## rhombohedral Hf3O (hafnium oxide) (No. 167), (11-26) face
r2SCAN meta-GGA results
surface energy per unit area: 2.2 J/m²

## MgMn2Zn (Fm-3m), (100) surface
r2SCAN meta-GGA results
surface energy per unit area: 1.1 J/m²

## Nb2Mn3Si (P63/mmc), (11-23) surface
r2SCAN meta-GGA results
surface energy per unit area: 2.5 J/m²

## hexagonal MnO (manganese oxide) (No. 194), (21-30) face
r2SCAN+U results
remark: perhaps lowered by a distortion
surface energy per unit area: 1.1 J/m²

## V12Ni3Ga4N4S (R3), (2-1-13) surface, no spin
r2SCAN meta-GGA results
surface energy per unit area: 2.5 J/m²

## hexagonal Ta5CN4 (No. 187), (20-21) face
r2SCAN meta-GGA results
surface energy per unit area: 3.0 J/m²

## Bi2ZnO6 (P42/mnm), (213) surface
r2SCAN meta-GGA results
surface energy per unit area: 0.9 J/m²

## PtCrO4 (I41md), (310) surface
r2SCAN meta-GGA results
surface energy per unit area: 1.6 J/m²

## tetragonal LuTaRu4Sn2 intermetallic (No. 123), (100) face
r2SCAN meta-GGA results
surface energy per unit area: 2.1 J/m²

## monoclinic SbO(PO4) (No. 15), (11-2) face
r2SCAN+rVV10 results
surface energy per unit area: 1.3 J/m²

## Ti3NbCo8Al4 (Pm-3m), (111) surface
GGA-PBEsol results
surface energy per unit area: 2.8 J/m²

## cubic CuScCr4S8 (copper scandium chromium sulfide) (No. 216), (210) face
r2SCAN meta-GGA results
remark: may be polar
surface energy per unit area: 0.8 J/m²